Calculated properties

We ran hybrid DFT (HSE06) on C on Si's site near the interface of SiO2 on the polar faces of 4H-SiC (5.2 Å into the amorphous SiO2 from interface 2, the C face, (000-1), of 4H-SiC against SiO2, at a site bonded to 4 O) (remark: one site in one model; one charge is only metastable; this method missed its lab check) and found that its (0/-1) charge transition level above the a-SiO2 VBM is 7.55 eV and its trap level (0/-1) below E_C of a-SiO2 is -0.07 eV. When oxygen vacancy near the interface of (1-100)-oriented GaN with SiO2 (distance to interface 1 = 3.9 Å, in a-SiO2, Si coordination number 2) is calculated with hybrid DFT (HSE06) (remark: one site in one model; a metastable level; this method missed its lab check), the (+1/0) charge transition level above the a-SiO2 VBM is 1.38 eV and the trap level (+1/0) below E_C of a-SiO2 is 6.09 eV. We ran hybrid DFT (HSE06) on V_Ge near the SiO2/Ge(001) interface (site with 4 bonded Ge neighbours, 3.4 Å into Ge from interface 1) (remark: one site in one model; one charge is only metastable; not converged with the cell's size; this method missed its lab check) and found that its (-3/-4) charge transition level above the a-SiO2 VBM is 4.46 eV and its trap level (-3/-4) below E_C of a-SiO2 is 3.02 eV.